DFT results

1. C4H16Cl2N2O10 (P21/c): r2SCAN+rVV10 effective mass of electrons at an angle of 6° to the crystallographic a axis 0.67 m₀, electron m* (∥ b) 0.83 m₀, m_e* at 6° from the ab-plane normal 1.2 m₀
2. C22H36N4O12 (P-1): r2SCAN+SOC spin splitting ΔE_VB 0.00 meV, valence-band spin-splitting constant 0.00 eV Å, spin splitting of the conduction band 0.00 meV, spin-splitting parameter α of the conduction band 0.00 eV Å